First-principles data

surface decomposition of Ru(C6H6)* to Ru* + C6H6* over Ru(10-11) was studied in rev-vdW-DF2 (remark: an earlier saddle may be higher), where its breaking Ru-C bond distance at the TS equals 3.09 Å, its absolute value of the transition-state imaginary frequency, frozen slab equals 61 cm^-1, its q_ads(TS), net Bader charge equals -0.51 e and its E_ZPE(TS) − E_ZPE(IS) equals 0.02 eV.